Q: What does r²SCAN give for InAlP2 (P-4m2) with Si on 6.25% of the P sites (1.4×10²¹ cm⁻³) (ordered alloy, periodic array of neutral dopants, at the undoped r2SCAN lattice, no spin-orbit coupling) (remark: not checked against measurements)?
A: The Fermi level below the valence band edge (undoped host with as many holes in jellium) is 0.294 eV.

Task: estimate the TASK on r2SCAN geometries result for F-43m InSb containing 4.5×10²⁰ cm⁻³ of Be_In defects (3.12% of In sites) (neutral dopant repeated periodically, cell clamped at the dopant-free r2SCAN+rVV10 lattice, SO coupling ignored) (remark: not checked against measurements).
Answer: Fermi level below the valence band edge 0.204 eV and Fermi level below the conduction band edge 0.640 eV

Q: What does r²SCAN give for F-43m GaP containing 7.7×10²⁰ cm⁻³ of Mg_Ga defects (3.12% of Ga sites) (regularly spaced neutral dopants, constrained to the pristine r2SCAN cell, no SO coupling) (remark: not checked against measurements)?
A: The Fermi level below the valence band edge (undoped host with as many holes in jellium) is 0.215 eV.

Q: What does TASK on r2SCAN geometries give for F-43m GaSb containing 2.7×10²⁰ cm⁻³ of Mg_Ga defects (1.56% of Ga sites) (neutral dopant repeated periodically, cell clamped at the dopant-free r2SCAN+rVV10 lattice, SO coupling ignored) (remark: not checked against measurements)?
A: The Fermi level below the valence band edge (undoped host with as many holes in jellium) is 0.175 eV.

Q: What does r²SCAN give for diamond (Fd-3m) with 0.781% of the C atoms replaced by B (1.4×10²¹ cm⁻³) (regularly spaced neutral dopants, constrained to the pristine r2SCAN cell, no SO coupling) (remark: not checked against measurements)?
A: The Fermi level below the valence band edge (undoped host with as many holes in jellium) is 0.342 eV.

Q: What does HSE06 on r2SCAN geometries give for F-43m AlSb containing 5.4×10²⁰ cm⁻³ of Mg_Al defects (3.12% of Al sites) (neutral dopant repeated periodically, cell clamped at the dopant-free r2SCAN+rVV10 lattice, SO coupling ignored) (remark: not checked against measurements)?
A: The Fermi level below the valence band edge (undoped host with as many holes in rigid bands) is 0.177 eV and the density of states at the Fermi level (undoped host with as many holes in rigid bands) is 4.6e+21 per eV per cm³.

Task: estimate the r²SCAN result for C-doped InAlP2 (P4̅m2), 6.25% C_P, 1.4×10²¹ cm⁻³ (neutral dopants arranged periodically in an ordered alloy, fixed undoped r2SCAN cell, without spin-orbit interaction) (remark: not checked against measurements).
Answer: Fermi level below the valence band edge 0.285 eV and Fermi level below the conduction band edge 2.193 eV

Task: estimate the LAK on r2SCAN geometries result for InSb (F-43m) with Zn on 6.25% of the In sites (9.0×10²⁰ cm⁻³) (periodic array of neutral dopants, at the undoped r2SCAN+rVV10 lattice, no spin-orbit coupling) (remark: not checked against measurements).
Answer: Fermi level below the valence band edge 0.297 eV and Fermi level below the conduction band edge 0.635 eV

Q: What does TASK on r2SCAN geometries give for heavily boron-doped 3C-SiC (F-43m) with 1.56% silicon-site substitution (7.6×10²⁰ cm⁻³) (regularly spaced neutral dopants, constrained to the pristine r2SCAN cell, no SO coupling) (remark: not checked against measurements)?
A: The Fermi level below the valence band edge is 0.104 eV and the Fermi level below the conduction band edge is 2.057 eV.

Q: What does TASK on r2SCAN geometries give for Ge (Fd-3m) doped with 0.781 at.% substitutional Mg (3.4×10²⁰ cm⁻³) (non-SOC calculation, ordered array of neutral impurities, host at its undoped r2SCAN lattice constants, conduction band edge defined at L) (remark: not checked against measurements; the band is ill-defined at some k-points)?
A: The Fermi level below the valence band edge is 0.278 eV and the Fermi level below the conduction band edge is 0.953 eV.

Q: What does HSE06 on r2SCAN geometries give for InAlP2 (P-4m2) with Mg on 12.5% of the Al sites (1.4×10²¹ cm⁻³) (ordered alloy, periodic array of neutral dopants, at the undoped r2SCAN lattice, no spin-orbit coupling) (remark: not checked against measurements)?
A: The Fermi level below the valence band edge is 0.271 eV and the Fermi level below the conduction band edge is 2.524 eV.

Q: What does r2SCAN on r2SCAN+rVV10 geometries give for R3m γ-InSe with 3.12% Zn_In (Zn concentration 5.3×10²⁰ cm⁻³) (no SOC, bulk layered, periodic neutral dopants at the undoped r2SCAN+rVV10 lattice constants, 3m site beside 3 Se and 1 In, lower half of the layer in z) (remark: not checked against measurements; another form is close in energy, and other methods may prefer it)?
A: The Fermi level below the valence band edge (undoped host with as many holes in jellium) is 0.311 eV.

Q: What does TASK on r2SCAN geometries give for InAlP2 (P-4m2) with Mg on 12.5% of the In sites (1.4×10²¹ cm⁻³) (ordered alloy, periodic array of neutral dopants, at the undoped r2SCAN lattice, no spin-orbit coupling) (remark: not checked against measurements)?
A: The Fermi level below the valence band edge (undoped host with as many holes in jellium) is 0.303 eV.

Task: estimate the TASK on r2SCAN geometries result for F-43m GaSb containing 5.5×10²⁰ cm⁻³ of Hg_Ga defects (3.12% of Ga sites) (neutral dopant repeated periodically, cell clamped at the dopant-free r2SCAN+rVV10 lattice, SO coupling ignored) (remark: not checked against measurements).
Answer: Fermi level below the valence band edge (undoped host with as many holes in jellium) 0.272 eV

Q: What does r²SCAN give for ZnTe (F-43m) with As on 6.25% of the Te sites (1.1×10²¹ cm⁻³) (periodic array of neutral dopants, at the undoped r2SCAN+rVV10 lattice, no spin-orbit coupling) (remark: not checked against measurements)?
A: The Fermi level below the valence band edge (undoped host with as many holes in rigid bands) is 0.252 eV and the density of states at the Fermi level (undoped host with as many holes in rigid bands) is 7e+21 per eV per cm³.

Q: What does LAK on r2SCAN geometries give for BAs (F-43m) with Si on 1.56% of the As sites (5.7×10²⁰ cm⁻³) (periodic array of neutral dopants, at the undoped r2SCAN lattice, no spin-orbit coupling) (remark: not checked against measurements)?
A: The Fermi level below the valence band edge (undoped host with as many holes in jellium) is 0.249 eV.